- (100)-oriented tetragonal Pd2Cu2InSn surface [#107], 3.8 Å film: BEEF-vdW (remark: doubtful: it includes the strain energy of another functional's geometry) surface energy 0.93 J/m2
- Mg8Bi [I4/mmm], (100) surface, 4.9 Å film: r2SCAN+SOC (remark: doubtful: it includes the strain energy of another functional's geometry) surface energy 0.79 J/m2
- (110)-oriented tetragonal Y4AuAl3 surface [#123], 10.1 Å film: PET-MAD-S 1.6 (machine-learned potential) surface energy 1.17 J/m2
- PdNi2Sn4 [R-3m], (0001) surface, 8.9 Å film: MACE-MPA-0 (machine-learned potential) surface energy 0.73 J/m2
- (001)-oriented orthorhombic LaCuIn2 surface [#63], 10.9 Å film: r2SCAN+SOC surface energy 1.03 J/m2
- Sc2Au6In [C2/m], (100) surface, 8.7 Å film: GGA-PBEsol surface energy 1.36 J/m2
- (111)-oriented cubic Ti6Al2C surface [#225], 4.7 Å film: GGA-PBEsol surface energy 2.09 J/m2
- LaNiSiN [P4/nmm], (100) surface, 7.6 Å film: GGA-PBEsol surface energy 1.65 J/m2
- (010)-oriented monoclinic Sr2Ni2Sn2N surface [#12], 4.2 Å film: GGA-PBEsol surface energy 1.03 J/m2
- monoclinic ScOF [P21/c], (010) surface, 7.7 Å film: DFT-LDA (remark: doubtful: it includes the strain energy of another functional's geometry) surface energy 2.20 J/m2
- Y2NO [R-3m], (11-20) surface, 10.2 Å film: r2SCAN+D3(BJ) (remark: doubtful: it includes the strain energy of another functional's geometry) surface energy 2.21 J/m2
- (0001)-oriented rhombohedral Sc4Pd2Al surface [#166], 14.7 Å film: r²SCAN surface energy 0.97 J/m2